First-principles data

Q: What does HSE06 give for Se on Si's site next to interstitial H in diamond cubic Si (space group Fd-3m) (charge 0, spin 1/2, about C3v symmetry, nucleus: Si with 4 Si at 2.35 to 2.36 Å, 3.76 Å from the atom with the most spin, mean of 6 alike) (remark: the cell is far too small for this state; the isotropic part lacks core polarization)?
A: The isotropic ²⁹Si hyperfine parameter A_iso is -20.8 MHz and the anisotropic ²⁹Si hyperfine constant b (A∥ = a + 2b) is -0.93 MHz.